Relaxed structures from a DFT study of Te on Sb's site at the Sb core of the 30° Shockley partial in GaSb (F-43m)

They can include metastable forms and reference structures, such as a clean host or a free molecule. Learned potentials proposed many of the starting structures, and made any amorphous part.

The defect in the dipole's cell (Ga288Sb287Te), relaxed in r2SCAN:
576
Lattice="23.1983 -21.2788 1.0439 21.9976 21.2788 -0.9209 0 0 17.3492" pbc="T T T"
Sb 13.518 10.176 -0.389
Ga 16.042 11.051 -0.25
Ga 31.081 11.094 -0.318
Sb 18.602 6.634 -0.199
Sb 26.133 6.631 -0.167
Ga 21.112 7.511 -0.166
Ga 28.628 7.517 -0.224
Sb 21.088 10.168 -0.179
Sb 28.598 10.172 -0.23
Ga 23.594 11.051 -0.175
Sb 16.069 13.716 -0.22
Ga 26.102 14.6 -0.169
Ga 18.663 3.978 -0.128
Ga 26.203 3.976 -0.107
Sb 23.601 13.709 -0.136
Ga 18.592 14.594 -0.146
Sb 18.658 17.253 -0.054
Sb 26.142 17.255 -0.086
Ga 16.362 0.439 0.038
Ga 21.18 18.152 -0.027
Ga 23.829 0.433 0.051
Sb 13.896 -0.464 0.169
Ga 14.014 -3.117 0.282
Ga 29.067 -3.097 0.265
Sb 31.694 -7.508 0.434
Sb 34.227 -3.88 0.434
Ga 11.586 -6.691 0.468
Ga 34.211 -6.568 0.536
Sb 11.564 -4.057 0.516
Sb 9.084 -7.549 0.638
Ga 6.638 -3.116 0.787
Ga 36.772 -3.039 0.93
Sb 6.768 -0.459 1.021
Ga 4.304 0.453 1.02
Sb 44.582 -0.46 1.193
Ga 42.11 0.446 1.256
Sb 4.584 3.104 1.307
Sb 36.932 -0.394 1.413
Ga 7.149 3.945 1.392
Sb 7.194 6.619 1.484
Ga 37.318 4.057 1.624
Sb 37.357 6.696 1.66
Ga 9.725 7.488 1.692
Sb 34.832 3.22 1.827
Ga 32.363 7.578 1.796
Sb 32.341 10.218 1.821
Ga 12.257 11.092 1.753
Sb 10.195 -0.605 1.886
Sb 12.351 3.014 1.855
Sb 14.807 6.627 1.864
Sb 29.889 6.643 1.934
Sb 17.311 10.174 1.932
Ga 27.342 11.047 1.948
Ga 14.846 3.963 1.954
Ga 29.949 3.986 2.004
Sb 22.372 6.625 2.012
Ga 17.323 7.512 1.954
Ga 24.874 7.507 2.003
Sb 24.844 10.161 1.991
Ga 19.826 11.052 1.986
Sb 19.843 13.713 2.026
Sb 27.336 13.697 1.983
Ga 22.354 14.599 2.042
Sb 32.52 -0.437 2.129
Sb 19.936 3.091 2.064
Sb 27.465 3.091 2.064
Ga 22.439 3.969 2.075
Sb 22.41 17.258 2.134
Ga 24.92 18.16 2.108
Sb 25.132 -0.454 2.209
Ga 20.066 0.438 2.226
Ga 27.624 0.436 2.167
Sb 17.572 -0.446 2.259
Ga 12.553 0.377 2.316
Sb 20.264 -18.167 2.386
Ga 22.769 -17.268 2.352
Sb 22.838 -14.612 2.434
Ga 25.35 -13.727 2.447
Ga 22.833 -6.641 2.439
Sb 22.771 -3.986 2.367
Ga 17.736 -3.098 2.385
Ga 25.274 -3.107 2.373
Ga 17.851 -13.706 2.496
Sb 17.856 -11.056 2.519
Sb 25.374 -11.069 2.476
Ga 20.355 -10.175 2.473
Ga 27.891 -10.193 2.524
Sb 20.331 -7.522 2.452
Sb 27.882 -7.532 2.494
Ga 15.305 -6.642 2.525
Sb 15.251 -3.99 2.466
Sb 30.354 -3.982 2.476
Ga 32.863 -3.055 2.53
Ga 12.84 -10.176 2.642
Ga 30.396 -6.643 2.576
Sb 32.945 -11.107 2.686
Sb 12.811 -7.526 2.653
Sb 35.477 -7.505 2.74
Ga 10.305 -3.081 2.683
Ga 34.808 0.708 2.663
Ga 7.83 -6.695 2.833
Sb 7.857 -4.06 2.906
Ga 38.008 -6.657 2.982
Sb 38.064 -3.994 3.072
Ga 40.612 -3.13 3.166
Sb 3.081 -0.45 3.199
Ga 8.201 0.417 3.212
Ga 0.599 0.452 3.279
Sb 40.881 -0.474 3.408
Ga 38.416 0.392 3.513
Sb 8.417 3.066 3.586
Sb 38.54 3.083 3.735
Ga 36.109 7.577 3.839
Ga 10.981 3.885 3.928
Sb 10.996 6.575 3.9
Ga 33.628 4.177 3.985
Sb 33.591 6.785 3.977
Ga 13.513 7.499 4.005
Sb 13.518 10.179 3.951
Ga 31.095 11.061 4.02
Sb 18.595 6.627 4.139
Ga 28.635 7.522 4.109
Sb 28.599 10.172 4.106
Ga 16.039 11.059 4.089
Sb 16.06 13.727 4.122
Sb 16.146 3.082 4.159
Sb 31.211 3.094 4.156
Ga 18.657 3.969 4.213
Ga 26.203 3.97 4.227
Sb 26.141 6.627 4.168
Ga 21.106 7.506 4.173
Sb 21.085 10.165 4.157
Ga 23.592 11.049 4.163
Sb 23.602 13.707 4.2
Ga 18.584 14.597 4.197
Ga 26.105 14.597 4.169
Ga 31.279 0.411 4.308
Sb 23.712 3.087 4.253
Sb 18.641 17.256 4.296
Sb 26.15 17.255 4.254
Ga 21.162 18.153 4.315
Sb 28.81 -0.455 4.388
Sb 21.379 -0.449 4.381
Ga 16.28 0.433 4.422
Ga 23.869 0.434 4.365
Sb 24.007 -18.163 4.513
Ga 26.534 -17.269 4.525
Sb 19.013 -3.988 4.549
Ga 21.505 -3.102 4.522
Sb 13.785 -0.476 4.537
Ga 19.022 -17.272 4.571
Sb 19.088 -14.615 4.645
Sb 26.604 -14.611 4.617
Ga 21.588 -13.726 4.61
Sb 21.605 -11.068 4.638
Ga 24.112 -10.185 4.639
Sb 24.094 -7.529 4.617
Ga 26.605 -6.654 4.647
Ga 19.073 -6.641 4.619
Sb 26.547 -3.997 4.564
Ga 13.997 -3.119 4.646
Ga 29.053 -3.101 4.607
Ga 29.132 -13.739 4.682
Sb 29.163 -11.071 4.705
Ga 16.604 -10.175 4.694
Sb 16.578 -7.526 4.676
Sb 14.112 -11.064 4.776
Ga 31.687 -10.185 4.827
Sb 31.7 -7.506 4.77
Ga 11.549 -6.636 4.839
Sb 34.245 -3.883 4.767
Ga 34.219 -6.569 4.869
Sb 11.51 -3.976 4.86
Sb 9.076 -7.572 4.978
Ga 6.658 -3.141 5.111
Ga 36.813 -3.082 5.245
Ga 34.893 0.703 5.176
Sb 6.845 -0.476 5.301
Ga 4.372 0.458 5.368
Sb 44.519 -0.456 5.549
Ga 42.037 0.447 5.635
Sb 4.591 3.115 5.646
Sb 37.174 -0.464 5.695
Ga 7.135 3.997 5.723
Sb 7.189 6.655 5.825
Ga 37.343 4.063 5.913
Sb 37.365 6.7 5.982
Ga 9.725 7.499 6.028
Sb 34.873 3.201 6.075
Ga 12.256 11.097 6.091
Sb 12.312 3.018 6.188
Sb 14.796 6.613 6.204
Ga 32.356 7.578 6.183
Sb 32.342 10.212 6.184
Ga 14.837 3.943 6.291
Ga 29.94 3.986 6.303
Sb 22.376 6.625 6.346
Sb 29.881 6.641 6.274
Ga 17.316 7.502 6.292
Ga 24.877 7.504 6.335
Sb 17.306 10.165 6.266
Sb 24.842 10.158 6.327
Ga 19.823 11.044 6.322
Ga 27.34 11.037 6.287
Sb 27.327 13.687 6.326
Sb 32.744 -0.379 6.412
Sb 19.948 3.09 6.398
Sb 27.457 3.089 6.404
Ga 22.447 3.97 6.411
Sb 19.842 13.703 6.359
Ga 22.352 14.593 6.376
Ga 24.911 18.156 6.439
Sb 17.646 -0.457 6.548
Ga 20.124 0.439 6.533
Ga 27.576 0.434 6.544
Sb 22.406 17.252 6.464
Sb 25.099 -0.459 6.566
Sb 20.25 -18.165 6.728
Ga 22.76 -17.267 6.692
Sb 22.77 -3.99 6.704
Ga 17.758 -3.11 6.713
Ga 25.271 -3.111 6.711
Sb 22.833 -14.61 6.773
Ga 17.858 -13.705 6.825
Ga 25.346 -13.722 6.784
Sb 25.375 -11.062 6.813
Ga 20.357 -10.177 6.81
Sb 20.331 -7.524 6.79
Sb 27.891 -7.522 6.831
Ga 22.832 -6.644 6.778
Sb 15.279 -4.016 6.789
Sb 30.377 -3.959 6.808
Ga 12.556 0.407 6.753
Sb 17.858 -11.056 6.853
Ga 27.894 -10.186 6.863
Sb 12.841 -7.585 6.944
Ga 15.324 -6.666 6.854
Ga 30.409 -6.626 6.909
Ga 32.891 -3.016 6.851
Sb 32.944 -11.099 7.026
Ga 12.853 -10.222 6.957
Sb 35.472 -7.502 7.082
Ga 10.31 -3.252 7.137
Ga 7.822 -6.719 7.17
Ga 38.001 -6.651 7.332
Sb 7.818 -4.081 7.264
Sb 38.043 -3.987 7.439
Ga 40.585 -3.115 7.515
Sb 3.073 -0.451 7.502
Ga 7.924 0.47 7.548
Ga 0.607 0.458 7.581
Sb 10.285 -0.668 7.784
Sb 40.761 -0.45 7.795
Ga 38.274 0.486 7.944
Sb 8.388 3.086 7.91
Sb 38.508 3.146 8.085
Sb 10.984 6.576 8.239
Ga 36.115 7.554 8.175
Ga 10.976 3.888 8.277
Ga 33.642 4.009 8.299
Sb 33.627 6.664 8.304
Ga 13.508 7.496 8.343
Sb 13.515 10.176 8.287
Sb 28.594 10.158 8.445
Ga 16.04 11.05 8.424
Ga 31.078 11.069 8.36
Sb 16.169 3.083 8.491
Sb 31.175 3.12 8.483
Ga 18.671 3.979 8.545
Sb 18.604 6.634 8.474
Sb 26.131 6.625 8.507
Ga 21.114 7.51 8.509
Ga 28.626 7.506 8.451
Sb 21.085 10.167 8.495
Ga 23.592 11.047 8.5
Sb 16.067 13.715 8.455
Sb 23.593 13.704 8.54
Ga 18.588 14.593 8.528
Ga 26.093 14.591 8.508
Ga 31.402 0.476 8.555
Sb 23.712 3.084 8.593
Ga 26.204 3.972 8.567
Sb 26.12 17.247 8.593
Sb 18.65 17.252 8.62
Ga 21.17 18.152 8.647
Sb 21.361 -0.453 8.731
Sb 28.909 -0.447 8.687
Ga 16.457 0.443 8.719
Ga 23.844 0.431 8.718
Sb 24.006 -18.16 8.848
Sb 14.013 -0.488 8.81
Ga 19.017 -17.267 8.915
Ga 26.529 -17.262 8.86
Ga 21.584 -13.724 8.949
Sb 19.016 -3.995 8.888
Sb 26.556 -3.989 8.9
Ga 21.506 -3.106 8.861
Ga 29.066 -3.098 8.938
Sb 19.081 -14.609 8.986
Sb 26.602 -14.605 8.952
Ga 29.128 -13.732 9.03
Sb 21.606 -11.065 8.977
Sb 29.159 -11.066 9.049
Ga 16.601 -10.192 9.033
Ga 24.113 -10.182 8.978
Sb 16.579 -7.542 9.017
Sb 24.099 -7.525 8.954
Ga 19.072 -6.649 8.958
Ga 26.611 -6.648 8.983
Ga 14.039 -3.151 8.966
Sb 14.106 -11.082 9.117
Sb 31.693 -7.504 9.111
Sb 34.227 -3.878 9.109
Ga 31.684 -10.182 9.167
Ga 11.613 -6.827 9.16
Ga 34.211 -6.565 9.211
Sb 11.627 -4.215 9.174
Sb 9.08 -7.579 9.314
Ga 6.611 -3.129 9.453
Ga 36.772 -3.037 9.604
Sb 6.642 -0.455 9.65
Ga 4.207 0.479 9.731
Sb 44.565 -0.459 9.862
Ga 42.098 0.449 9.927
Sb 4.566 3.12 9.99
Sb 36.934 -0.391 10.086
Ga 7.128 3.977 10.077
Sb 7.182 6.641 10.169
Ga 37.317 4.057 10.299
Sb 37.356 6.696 10.336
Ga 9.719 7.494 10.372
Ga 12.256 11.093 10.428
Sb 12.363 3.038 10.507
Sb 34.832 3.22 10.502
Sb 14.812 6.63 10.536
Ga 32.362 7.566 10.473
Sb 32.345 10.203 10.498
Ga 14.87 3.968 10.622
Sb 29.888 6.636 10.61
Ga 17.328 7.514 10.628
Sb 17.31 10.174 10.607
Ga 27.343 11.041 10.622
Sb 10.361 -0.682 10.728
Sb 19.948 3.091 10.736
Sb 27.463 3.088 10.74
Ga 22.447 3.972 10.748
Ga 29.948 3.98 10.68
Sb 22.377 6.627 10.686
Ga 24.877 7.507 10.677
Sb 24.844 10.161 10.665
Ga 19.825 11.051 10.661
Sb 19.838 13.711 10.701
Sb 27.336 13.692 10.657
Ga 22.348 14.595 10.718
Sb 32.519 -0.436 10.806
Ga 27.623 0.434 10.843
Sb 22.394 17.253 10.809
Ga 24.899 18.154 10.784
Sb 17.655 -0.457 10.922
Sb 25.132 -0.455 10.886
Ga 12.74 0.428 10.927
Ga 20.127 0.441 10.896
Ga 22.762 -17.264 11.029
Sb 22.774 -3.988 11.043
Ga 25.276 -3.108 11.048
Sb 20.258 -18.165 11.061
Sb 22.834 -14.609 11.11
Ga 25.346 -13.724 11.123
Ga 20.356 -10.178 11.149
Sb 20.333 -7.524 11.129
Ga 22.835 -6.643 11.115
Sb 15.292 -4.019 11.132
Ga 17.769 -3.111 11.054
Ga 17.852 -13.709 11.171
Sb 17.857 -11.059 11.196
Sb 25.371 -11.066 11.152
Ga 27.888 -10.191 11.206
Sb 27.879 -7.53 11.173
Ga 15.33 -6.672 11.194
Sb 30.353 -3.98 11.152
Ga 32.862 -3.054 11.205
Ga 12.862 -10.247 11.317
Sb 12.859 -7.616 11.327
Ga 30.395 -6.641 11.253
Ga 10.35 -3.28 11.292
Ga 34.808 0.707 11.339
Sb 32.942 -11.103 11.364
Sb 35.476 -7.504 11.415
Ga 7.831 -6.705 11.502
Sb 7.844 -4.064 11.57
Ga 38.007 -6.657 11.656
Sb 38.062 -3.994 11.748
Ga 8.083 0.422 11.734
Ga 40.609 -3.129 11.842
Sb 3.013 -0.456 11.888
Ga 0.549 0.457 11.96
Sb 40.879 -0.473 12.084
Ga 38.414 0.394 12.19
Sb 8.438 3.045 12.229
Sb 38.537 3.085 12.413
Ga 36.114 7.567 12.526
Ga 11.006 3.871 12.605
Sb 10.996 6.565 12.571
Sb 13.517 10.176 12.625
Ga 33.628 4.175 12.663
Sb 33.591 6.782 12.656
Ga 13.515 7.495 12.678
Ga 31.095 11.06 12.693
Sb 16.165 3.087 12.83
Sb 31.21 3.093 12.833
Sb 18.603 6.632 12.812
Sb 26.141 6.627 12.843
Ga 21.112 7.51 12.847
Ga 28.635 7.52 12.785
Sb 21.088 10.167 12.831
Sb 28.6 10.171 12.78
Ga 16.038 11.058 12.764
Ga 23.594 11.051 12.837
Sb 16.058 13.725 12.797
Ga 26.106 14.596 12.841
Sb 23.713 3.087 12.929
Ga 18.671 3.976 12.885
Ga 26.204 3.971 12.903
Sb 23.603 13.708 12.874
Ga 18.582 14.595 12.873
Sb 26.148 17.253 12.919
Ga 23.876 0.435 13.048
Ga 31.277 0.411 12.985
Sb 18.637 17.254 12.973
Ga 21.157 18.152 12.994
Sb 13.908 -0.48 13.142
Sb 28.807 -0.455 13.066
Sb 21.389 -0.449 13.073
Ga 16.375 0.441 13.057
Sb 23.996 -18.16 13.192
Ga 19.019 -17.271 13.249
Ga 26.523 -17.262 13.21
Sb 19.021 -3.99 13.232
Sb 26.545 -3.995 13.243
Ga 21.511 -3.102 13.201
Sb 19.085 -14.613 13.324
Sb 26.598 -14.606 13.296
Ga 21.585 -13.724 13.288
Sb 21.602 -11.066 13.317
Ga 24.109 -10.184 13.318
Sb 24.092 -7.527 13.295
Ga 26.603 -6.652 13.325
Ga 19.078 -6.643 13.298
Ga 14.031 -3.137 13.29
Ga 29.052 -3.101 13.284
Ga 29.129 -13.743 13.376
Sb 29.161 -11.074 13.388
Ga 16.607 -10.179 13.375
Sb 16.585 -7.531 13.361
Sb 31.698 -7.507 13.446
Sb 34.245 -3.883 13.443
Sb 14.119 -11.078 13.474
Ga 31.685 -10.186 13.506
Ga 11.586 -6.722 13.482
Ga 34.218 -6.569 13.545
Sb 11.574 -4.081 13.477
Sb 9.084 -7.573 13.647
Ga 6.648 -3.122 13.771
Ga 36.813 -3.083 13.922
Sb 6.811 -0.459 13.925
Ga 34.894 0.701 13.853
Ga 4.338 0.458 14.021
Sb 44.504 -0.458 14.239
Ga 42.026 0.447 14.318
Sb 4.591 3.108 14.318
Sb 37.175 -0.465 14.373
Ga 7.16 3.934 14.409
Sb 7.199 6.611 14.5
Ga 37.343 4.063 14.595
Sb 37.365 6.699 14.671
Ga 9.727 7.484 14.705
Sb 34.873 3.2 14.752
Ga 12.255 11.092 14.766
Sb 12.342 3.019 14.858
Sb 14.804 6.618 14.876
Sb 29.882 6.645 14.95
Ga 32.356 7.584 14.858
Sb 17.309 10.168 14.941
Sb 32.342 10.22 14.86
Te 10.258 -0.656 15.021
Ga 14.856 3.952 14.964
Ga 29.94 3.989 14.979
Sb 22.379 6.629 15.022
Ga 17.322 7.506 14.965
Ga 24.881 7.51 15.01
Sb 24.848 10.166 15.001
Ga 19.825 11.046 14.997
Ga 27.348 11.051 14.96
Sb 19.845 13.705 15.034
Sb 27.343 13.704 14.996
Sb 32.744 -0.38 15.087
Sb 19.947 3.094 15.076
Sb 27.457 3.091 15.08
Ga 22.447 3.973 15.087
Ga 22.355 14.594 15.052
Sb 22.413 17.252 15.137
Ga 24.921 18.155 15.111
Sb 17.633 -0.45 15.242
Ga 20.114 0.443 15.22
Ga 27.574 0.436 15.225
Sb 25.096 -0.456 15.251
Ga 12.67 0.403 15.317
Sb 20.247 -18.166 15.405
Ga 22.756 -17.266 15.372
Sb 22.767 -3.988 15.387
Ga 17.755 -3.103 15.388
Ga 25.268 -3.109 15.391
Sb 22.831 -14.609 15.451
Ga 17.857 -13.702 15.505
Ga 25.344 -13.721 15.465
Sb 17.857 -11.053 15.537
Sb 25.374 -11.062 15.49
Ga 20.355 -10.174 15.49
Ga 27.893 -10.185 15.542
Sb 20.328 -7.521 15.473
Sb 27.891 -7.522 15.507
Ga 15.32 -6.654 15.53
Ga 22.83 -6.642 15.457
Sb 15.274 -4.001 15.468
Sb 30.377 -3.96 15.484
Ga 32.891 -3.016 15.527
Ga 12.852 -10.208 15.648
Sb 12.837 -7.568 15.643
Ga 30.409 -6.626 15.586
Sb 32.945 -11.111 15.699
Ga 10.342 -3.235 15.687
Sb 35.471 -7.506 15.756
Ga 7.839 -6.685 15.838
Sb 7.837 -4.038 15.919
Ga 38 -6.654 16.008
Sb 38.043 -3.989 16.115
Ga 40.585 -3.117 16.193
Sb 3.086 -0.456 16.176
Ga 8.064 0.394 16.203
Ga 0.618 0.455 16.258
Sb 40.76 -0.453 16.478
Ga 38.274 0.483 16.624
Sb 8.454 3.031 16.589
Sb 38.51 3.142 16.763
Sb 10.996 6.565 16.91
Ga 36.111 7.569 16.859
Ga 11.015 3.874 16.968
Ga 33.642 4.013 16.974
Sb 33.626 6.67 16.98
Ga 13.513 7.497 17.017
Ga 31.404 0.479 17.23
Sb 16.158 3.087 17.172
Sb 31.176 3.123 17.158
Sb 23.709 3.087 17.27
Sb 21.34 -0.449 17.421
Sb 28.912 -0.446 17.363
Sb 24.013 -18.162 17.52
Ga 26.538 -17.268 17.537
Ga 21.494 -3.102 17.54
Ga 19.017 -17.268 17.593
Sb 26.607 -14.611 17.626
Ga 21.584 -13.724 17.627
Sb 24.1 -7.524 17.63
Ga 19.061 -6.639 17.638
Sb 19 -3.984 17.572
Sb 26.557 -3.987 17.576
Sb 19.082 -14.61 17.663
Ga 29.138 -13.75 17.7
Sb 21.607 -11.066 17.653
Sb 29.164 -11.079 17.719
Ga 16.595 -10.177 17.712
Ga 24.113 -10.182 17.655
Sb 16.565 -7.525 17.701
Ga 26.611 -6.646 17.658
Sb 14.098 -11.061 17.81
Ga 31.686 -10.188 17.839
